First-principles data

RbErTe2 in R-3m, constrained to the KErTe2 lattice
functional: DFT (PBEsol)
⟨vF⟩: 0.531 10⁵ m/s
spin polarization near the Fermi level: -87.26 %
largest local magnetic moment (spin contribution): 2.665 μ_B

Ti4NbCo in P4/mmm, [001], [100] shear strain component = +2.25%
functional: MACE-MPA-0 (machine-learned potential)
remark: doubtful: it relaxed to a cell whose proportions differ from the given one's by over 8%
softest optical mode frequency at q = 0 (negative if unstable): 65.55 cm⁻¹

SnSeTe in P-3m1
functional: rev-vdW-DF2
softest optical mode frequency at q = 0 (negative if unstable): 35.76 cm⁻¹

ZnSc2SnN4 in I-4
functional: MACE-MPA-0 (machine-learned potential)
formation energy: -0.81 eV per atom

Zr3Ga in Pm-3n
functional: MACE-MPA-0 (machine-learned potential)
G_VRH: 50.40 GPa
Young's modulus E in the Hill approximation: 129.4 GPa
stiffness matrix element C11: 183.4 GPa
stiffness matrix element C12: 57.88 GPa
stiffness matrix element C44: 43.51 GPa
Poisson's ratio (Hill): 0.284

PdGe in P2_13, constrained to the NiGe lattice
functional: r2SCAN+SOC
remark: doubtful: the average over energy may be far from the value at the Fermi level itself, and can even change the other way
N(E) within ~0.2 eV of EF: 0.227 states/eV per atom

ScAl3N4 in R3m
functional: HSEsol
calculated bandgap energy: 4.09 eV

Hf2ZnCu in P4/mmm
functional: DFT (PBEsol)
V/N: 16.8 Å³ per atom

Y2Ir2Cd in Immm
functional: PET-OMat-S (machine-learned potential)
G_VRH: 32.83 GPa
Young's modulus E in the Hill approximation: 89.51 GPa
Poisson's ratio (Hill): 0.363
longitudinal wave speed cL in a polycrystal: 3.842 km/s
polycrystalline transverse sound velocity: 1.781 km/s
Debye temperature from elastic constants: 214.3 K

Ag2Al5 in C2/m
functional: hybrid DFT (HSE06)
V/N: 16.9 Å³ per atom

AlB4N5 in I-4, at p = 8 GPa
functional: GFN1-xTB (tight binding)
V/N: 6.7 Å³ per atom

ordered ZrTa0.5Nb0.5Ge in Immm, biaxially strained by +1.5% in the (001) plane
functional: DFT (PBEsol)
V/N: 18.6 Å³ per atom